First-principles data

Crystal  Symmetry  Method  Wavelength (dip in reflectance) [nm]  Reflectance (dip in reflectance) [%]
Sr-Au-Sn compound Sr₂AuSn₃  #8  r²SCAN  600  51
YTiZn4  F-43m  r²SCAN  450  41